formula & system & theory & Wiberg bond order from Mo to ammonia & lowest Wiberg bond order from Mo to water & highest Wiberg bond order from Mo to water \\
\hline
aqueous [Mo(NH3)(H2O)5]³⁺ ion & octahedral quartet, three unpaired electrons & ωB97M-V/SMD//B3LYP-D4 with no outer waters & 0.45 & 0.33 & 0.37 \\